DFT results

SrNiRuAs$_2$ (I$\bar{4}$m2)
functional: r2SCAN meta-GGA
nearest neighbours (Ni–As): 2.39 Å
nearest neighbours (Ru–As): 2.39 Å
nearest neighbours (Sr–As): 3.29 Å

CaGe$_2$VO$_7$ (C2)
functional: r²SCAN+U
nearest neighbours (Ge–O): 1.72 Å
nearest neighbours (V–O): 1.85 Å
nearest neighbours (Ca–O): 2.25 Å

TaFeSi (P$\bar{6}$2m)
functional: r2SCAN meta-GGA
nearest neighbours (Fe–Si): 2.37 Å
nearest neighbours (Ta–Si): 2.60 Å

Ba$_6$RhZn$_2$ (P2$_1$/c)
functional: r2SCAN meta-GGA
nearest neighbours (Ba–Rh): 2.99 Å
nearest neighbours (Ba–Zn): 3.43 Å

ScVO$_4$ (scandium vanadate) (P2$_1$/c)
functional: r2SCAN meta-GGA
nearest neighbours (V–O): 1.81 Å
nearest neighbours (Sc–O): 2.07 Å

C$_3$H$_3$N$_5$O$_4$ (P2$_1$/c)
functional: r²SCAN+rVV10
nearest neighbours (C–H): 1.08 Å
nearest neighbours (O–N): 1.22 Å
nearest neighbours (C–N): 1.32 Å
nearest neighbours (N–N): 1.34 Å

Ba$_2$ZnSi$_3$ (Fmmm)
functional: r2SCAN meta-GGA
nearest neighbours (Si–Si): 2.39 Å
nearest neighbours (Zn–Si): 2.42 Å
nearest neighbours (Ba–Si): 3.45 Å
nearest neighbours (Ba–Zn): 3.52 Å

KCuPu$_2$Te$_4$ (Cmcm)
functional: r²SCAN+rVV10
nearest neighbours (Cu–Te): 2.63 Å
nearest neighbours (Pu–Te): 3.07 Å
nearest neighbours (K–Te): 3.45 Å

K$_3$Ag$_2$MgF$_9$ (P4/mmm)
functional: r2SCAN meta-GGA
nearest neighbours (Mg–F): 1.93 Å
nearest neighbours (Ag–F): 2.10 Å
nearest neighbours (K–F): 2.88 Å

Sr2PdAu3Ge4 (P-4m2)
functional: r2SCAN meta-GGA
nearest neighbours (Au–Ge): 2.56 Å
nearest neighbours (Pd–Ge): 2.58 Å
nearest neighbours (Sr–Au): 3.42 Å

Rb$_2$TiCl$_4$ (I4/mmm)
functional: r²SCAN+U+rVV10
nearest neighbours (Ti–Cl): 2.52 Å
nearest neighbours (Rb–Cl): 3.22 Å

La$_4$RhPt$_3$ (Pmm2)
functional: r2SCAN meta-GGA
nearest neighbours (La–Rh): 2.85 Å
nearest neighbours (Pt–Pt): 3.00 Å
nearest neighbours (La–Pt): 3.04 Å

Mn$_5$Co$_6$Ru (Cmmm)
functional: r2SCAN meta-GGA
nearest neighbours (Co–Ru): 2.47 Å
nearest neighbours (Mn–Co): 2.47 Å

Y$_2$Ni$_5$Pt$_5$ (Pmmm)
functional: r2SCAN meta-GGA
nearest neighbours (Ni–Ni): 2.49 Å
nearest neighbours (Ni–Pt): 2.55 Å
nearest neighbours (Y–Pt): 2.86 Å

CrSnTe$_3$ (R$\bar{3}$)
functional: r²SCAN+rVV10
nearest neighbours (Cr–Te): 2.73 Å
nearest neighbours (Sn–Te): 2.95 Å

K6U2Mo4O21 (P-1)
functional: r2SCAN meta-GGA
nearest neighbours (Mo–O): 1.73 Å
nearest neighbours (U–O): 1.82 Å
nearest neighbours (K–O): 2.59 Å